HgCdZn in Fmmm was studied in r2SCAN+rVV10, where its plasma frequency along a equals 7.58 eV, its plasma frequency along b equals 8.46 eV, its plasma frequency along c equals 6.90 eV and its highest plasma frequency of any direction equals 8.46 eV.
rhombohedral Sn2AsTe in R-3m, no. 166 was studied in r2SCAN+rVV10, where its plasma frequency along a equals 6.67 eV, its plasma frequency along b equals 6.67 eV, its plasma frequency along c equals 5.87 eV and its highest plasma frequency of any direction equals 6.67 eV.
rhombohedral GaS2 in R3m, no. 160 was studied in DFT-r2SCAN, where its plasma frequency along a equals 3.17 eV, its plasma frequency along b equals 3.17 eV and its plasma frequency along c equals 0.20 eV.
Within r2SCAN+rVV10, Cu3Sn in P63/mmc is found to have a plasma frequency along a of 7.31 eV, a plasma frequency along b of 7.31 eV, a plasma frequency along c of 7.38 eV and a highest plasma frequency of any direction of 7.38 eV.
hexagonal Ag3Au2Sb in P-62m, no. 189 was studied in r2SCAN+rVV10, where its plasma frequency along a equals 6.26 eV, its plasma frequency along b equals 6.26 eV, its plasma frequency along c equals 6.90 eV and its highest plasma frequency of any direction equals 6.90 eV.
Within r2SCAN+rVV10, orthorhombic AgBi3 in Imm2, no. 44 is found to have a plasma frequency along a of 7.05 eV, a plasma frequency along b of 4.88 eV, a plasma frequency along c of 5.67 eV and a highest plasma frequency of any direction of 7.05 eV.
Within r2SCAN+rVV10, Mg2AgBi2 in C2/m is found to have a plasma frequency along a of 1.24 eV, a plasma frequency along b of 7.03 eV, a plasma frequency along c of 1.20 eV and a highest plasma frequency of any direction of 7.03 eV.
monoclinic Ag4Sn in P21/m, no. 11 was studied in r2SCAN+rVV10, where its plasma frequency along a equals 6.08 eV, its plasma frequency along b equals 7.16 eV, its plasma frequency along c equals 5.55 eV and its highest plasma frequency of any direction equals 7.16 eV.
trigonal Ba6PdPt2 in P-3m1, no. 164 was studied in r2SCAN+rVV10, where its plasma frequency along a equals 2.47 eV, its plasma frequency along b equals 2.47 eV, its plasma frequency along c equals 2.15 eV and its highest plasma frequency of any direction equals 2.47 eV.
Within r2SCAN+rVV10, rhombohedral LiMoO3 in R3c, no. 161 is found to have a plasma frequency along a of 4.38 eV, a plasma frequency along b of 4.38 eV, a plasma frequency along c of 4.95 eV and a highest plasma frequency of any direction of 4.95 eV.
Within r2SCAN+rVV10, monoclinic ScIn4S7 in C2/m, no. 12 is found to have a plasma frequency along a of 1.85 eV, a plasma frequency along b of 2.54 eV, a plasma frequency along c of 1.25 eV and a highest plasma frequency of any direction of 2.54 eV.
Within r2SCAN+rVV10, rhombohedral PbBi3 in R-3m, no. 166 is found to have a plasma frequency along a of 4.77 eV, a plasma frequency along b of 4.77 eV, a plasma frequency along c of 5.66 eV and a highest plasma frequency of any direction of 5.66 eV.
trigonal Y4N3Br in P3m1, no. 156 was studied in r2SCAN+rVV10, where its plasma frequency along a equals 3.03 eV, its plasma frequency along b equals 3.03 eV, its plasma frequency along c equals 1.77 eV and its highest plasma frequency of any direction equals 3.03 eV.
Within r2SCAN+rVV10, L12 Ag3In is found to have a plasma frequency along a of 8.63 eV, a plasma frequency along b of 8.63 eV, a plasma frequency along c of 8.63 eV and a highest plasma frequency of any direction of 8.63 eV.
Within r2SCAN+rVV10, 1T-MoS2 in P-3m1, no. 164 is found to have a plasma frequency along a of 3.81 eV, a plasma frequency along b of 3.81 eV, a plasma frequency along c of 1.96 eV and a highest plasma frequency of any direction of 3.81 eV.
Within r2SCAN+rVV10, orthorhombic Au3Sn in Pmmn, no. 59 is found to have a plasma frequency along a of 6.80 eV, a plasma frequency along b of 6.31 eV, a plasma frequency along c of 5.98 eV and a highest plasma frequency of any direction of 6.80 eV.